{"compound": "cobalt monosilicide", "space_group": "Pmmn, No. 59", "method": "TPSS", "remark": "doubtful: it includes the strain energy of another functional's geometry", "energy relative to the P213 structure [meV/atom]": 195.7}
{"compound": "CaPbTi2O5Te", "space_group": "Amm2", "method": "r²SCAN", "volume [Å³ per atom]": 17}
{"compound": "TiSnTe4", "space_group": "P3m1, No. 156", "method": "GGA-PBEsol", "remark": "doubtful: it includes the strain energy of another functional's geometry", "formation energy [eV per atom]": -0.4}
{"compound": "GaB5N3As3", "space_group": "P-6m2, No. 187", "method": "GFN1-xTB (tight binding)", "remark": "doubtful: it relaxed to a cell whose proportions differ from the given one's by over 8%", "lowest optical phonon at the zone centre (negative if imaginary) [cm⁻¹]": -290.1}
{"compound": "trisodium oxybromide", "space_group": "Pm-3m, No. 221", "method": "GW (G0W0 from PBE)", "calculated smallest direct gap [eV]": 3.262}
{"compound": "SrAgAs", "space_group": "P63/mmc, No. 194", "system": "+2.4% strain along [1-100], no Poisson relaxation", "method": "MACE-MPA-0 (machine-learned potential)", "remark": "without LO-TO splitting", "highest zone-center phonon [cm⁻¹]": 157}
{"compound": "LaY3N4", "space_group": "Cmmm, No. 65", "system": "(001) biaxial strain, ε∥ = +2%, ε⊥ = 0", "method": "PET-OMAD-S (machine-learned potential)", "energy relative to the unstrained cell [meV/atom]": 13.68, "mean in-plane stress, positive in tension [GPa]": 6.548}
{"compound": "La2PbS4", "space_group": "I-42d, No. 122", "system": "+3% [110] uniaxial strain", "method": "GGA-PBE", "hole mass (harmonic mean over directions) [m_e]": 0.753, "energy relative to the unstrained cell [meV/atom]": 2.361, "uniaxial stress, positive in tension [GPa]": 0.888}
{"compound": "Sc2GeSiO7", "space_group": "Cm, No. 8", "system": "at p = 4 GPa", "method": "GGA-PBE", "remark": "without LO-TO splitting", "highest zone-center phonon [cm⁻¹]": 1071}
{"compound": "Au3Ag5", "space_group": "Pm, No. 6", "system": "+2% [100] uniaxial strain", "method": "SevenNet-l3i5 (machine-learned potential)", "energy relative to the unstrained cell [meV/atom]": 1.346, "uniaxial stress, positive in tension [GPa]": 1.181}
{"compound": "AlIn2GaO6", "space_group": "R3, No. 146", "method": "vdW-DF2", "hole mass (harmonic mean over directions) [m_e]": 1.801}
{"compound": "Fe2CoPd2Ni3", "space_group": "C2/m, No. 12", "system": "biaxial ε∥ = +0.8%, (010) plane", "method": "GGA-PBEsol", "volume [Å³ per atom]": 12}
{"compound": "GeSi3O8", "space_group": "P321, No. 150", "system": "ordered P321 structure with 50% unlike-atom pairs", "method": "r²SCAN", "calculated band gap [eV]": 5.4}
{"compound": "4H-silver", "method": "r²SCAN", "remark": "without LO-TO splitting", "highest zone-center phonon [cm⁻¹]": 169}
{"compound": "Ge3Si5", "space_group": "P3m1, No. 156", "system": "biaxial ε∥ = -0.5%, (0001) plane", "method": "GFN1-xTB (tight binding)", "lowest optical phonon at the zone centre (negative if imaginary) [cm⁻¹]": 53.60}
{"compound": "YGaAl2O6", "space_group": "R32, No. 155", "system": "ordered R3 structure with 75% unlike-atom pairs", "method": "GGA-PBE", "formation energy [eV per atom]": -2.8}